Simulation summary

According to r2SCAN meta-GGA, AlCu2Sc in Fm-3m, no. 225 (elements: metals) has a minimum swap energy ΔE_swap over pairs of unlike atoms of 1.24 eV.
According to r2SCAN meta-GGA, Pb2SbF7 in Fmm2 has a compression modulus of 60 GPa.
According to r2SCAN+rVV10, Al2CdTe4 in Pc, no. 7 has a volume of 32.3 Å³/atom.
According to r2SCAN+rVV10, CaO3 in Aea2, no. 41 has a ρ of 3.08 g/cc, a decomposition energy (negative if stable) of 83 meV per atom and a cohesive energy (E_coh) of 4.29 eV atom⁻¹.
According to HSE06 hybrid DFT, Rb3LaO3 in C2/m has a theoretical minimum direct energy gap of 3.22 eV and a theoretical band gap including spin-orbit coupling of 2.96 eV.
At the r2SCAN meta-GGA level, O16SnZr7 in P-1, no. 2 shows a ρ of 5.94 g/cc, a decomposition energy (negative if stable) of 22 meV per atom and a cohesive energy (E_coh) of 7.18 eV atom⁻¹.
According to r2SCAN+rVV10, Bi2S in P2/m, no. 10 has a ρ of 8.15 g/cc, a decomposition energy (negative if stable) of 57 meV per atom, a cohesive energy (E_coh) of 2.92 eV atom⁻¹ and a density of states at the Fermi level of 0.00 per eV per atom.
At the r2SCAN meta-GGA level, Al4NiRu3 in P4/mmm, no. 123 shows a compression modulus of 208 GPa.